* cubic Au3VSe4 (space group P-43m, no. 215): WC lowest optical phonon at the zone centre (negative if imaginary) 31.45 cm⁻¹
* tetragonal MgIn2Te4 (magnesium indium telluride) (space group P-42m, no. 111): PBEsol+D3(BJ) electron effective mass 0.12 electron masses
* monoclinic SnAu2Sb (space group Pm, no. 6): SevenNet-0 (machine-learned potential) bulk modulus 74 GPa
* cubic Ba2ScTiO6 (space group Fm-3m, no. 225): SevenNet-l3i5 (machine-learned potential) volume 14.0 Å³ per atom
* Au2Ga2Se3S (space group Pm), on the lattice of Au2Al2Se3S: HSE06+D3 (remark: without LO-TO splitting) highest zone-center phonon 364 cm⁻¹
* tetragonal Cs3Ag2Cl2Br3 (space group I4/mmm, no. 139), -1% strain applied along the [110] axis: DD-r2SCANH+SOC calculated band gap 5.41 eV
* orthorhombic Y2NiAg (space group Amm2, no. 38), +2.25% [001]/[100] shear strain: DFT-HSE06 lowest optical phonon at the zone centre (negative if imaginary) 86.92 cm⁻¹
* tetragonal Al2PSb (space group P-4m2, no. 115), (110) biaxial strain, ε_∥ = +2%, ε_⊥ = 0: B3LYP calculated band gap 1.84 eV